Calculated properties

compound; symmetry; case; functional; vacuum work function [eV]
MoPt2-type Pt2V(001); -; -; r2SCAN meta-GGA; 5.10
trigonal Ti2W(21-30); P-3m1; -; r2SCAN meta-GGA; 4.12
tetragonal CoGaNb4(332); P4/mcc; treated as non-magnetic; r2SCAN meta-GGA; 4.26
WCo5; P63/mmc; (10-12) surface; r2SCAN meta-GGA; 4.76